Simulation summary

P2Pd3S8 (space group P-3m1) (-3% [1-100] uniaxial strain) was studied in GLLB-SC, where its electron effective mass equals 1.11 m_e.
InBN2 (space group R3m) was studied in PBEsol, where its electron effective mass equals 0.17 m_e.
Within PBE+D3, Se2Si (space group Ibam) is found to have an electron effective mass of 0.72 m_e.
ordered CdS0.625Se0.375 (space group P3m1) was studied in WC, where its electron effective mass equals 0.09 m_e.